Computed values

Crystal; Symmetry; Case; Method; Remark; Result
cleavage reaction N2H4(a) → 2 NH2(a) on the CH2CHCH2-covered Ir(211) facet (1.8 CH2CHCH2 per square nanometre); -; slab area 1.09 × 10⁻¹⁴ cm² per cell; RPBE//rev-vdW-DF2; -; "transition-state energy relative to the adsorbed reactant 0.19 eV; activation energy of the reverse reaction from the separately adsorbed products 2.81 eV; transition-state energy relative to that on the clean surface, both referenced to the gas phase 0.68 eV"
monoclinic hafnia; P2_1/c; (Nb(Hf)–F(O)) defect complex, most favourable atomic arrangement for each defect charge; HSE; not checked against measurements; relaxation volume of the defect with charge 0 1.8 Å^3